Ca$_{3}$Te$_{2}$Se in Immm, orthorhombic / r2SCAN+rVV10 / mean on site force constant (Ca): 69 N/m / mean on site force constant (Te): 83 N/m / mean on site force constant (Se): 68 N/m